DFT results

crystal	symmetry	functional	calculated min. direct gap [eV]
Al<sub>3</sub>PSb<sub>2</sub>	I-4m2, #119	PBE0@PBE	2.082